Calculations on the reaction Al-O + CH3OH → Al-OCH3 + H-O of one molecule with one Al-O bond in amorphous-phase Al2O3 (one scissile bond of 1.73 Å selected for a low-lying transition state, with 4 O around the target Al and 3 Al around the leaving O, whose other bonds are at 127° and 134° to it) with PBE0-D3(BJ) on r2SCAN+rVV10 geometries (remark: the same calculation in r2SCAN+rVV10 missed its lab check on reaction energies; a learned potential made the glass; other bonds change too; the search is unsure in glasses with a metal; the attacked bond doesn't fully break; includes a lasting rearrangement of the glass) yield a reaction energy (from the free gas and the empty glass, negative if favourable) of 0.61 eV.
With RPBE//rev-vdW-DF2, we obtain for dissociation of adsorbed Al(C2H5)I into Al(C2H5)* and I* on Al-terminated θ-CuAl2(001) (remark: this method puts whole depositions too far uphill) a reaction energy (each species adsorbed separately) of 0.18 eV.